DFT results

Ta (Im-3m), kink in the step along [1-11] on the (110) surface, no reconstruction, average of both kink types, obtained from the (13 11 -4) and (11 7 -2) vicinals with kink-kink distances of 9.5 and 7.6 Å and terrace widths of 9.6 and 9.0 Å by r²SCAN+rVV10 on rescaled PBEsol geometries (remark: this method missed its lab check; not converged with the slab's thickness or the k-mesh) → kink formation energy 102 meV, mean distance between thermal kinks (estimated at 25 °C for independent kinks) 7.8 nm, mean distance between thermal kinks (estimated at 200 °C for independent kinks) 2.0 nm, mean distance between thermal kinks (estimated at 400 °C for independent kinks) 1.1 nm